Simulation summary

PBE gives SrNi2P3 (P2_1/c) a mean atomic volume of 19 Å³/atom.

PET-OMAD-S+D3(BJ) (machine-learned potential) predicts that MoSTe (R3m) ((0001)-plane biaxial strain: +1.5%) has an E_strained − E_unstrained of 6.434 meV atom⁻¹ and an average in-plane normal stress (+ tensile, − compressive) of 3.367 GPa.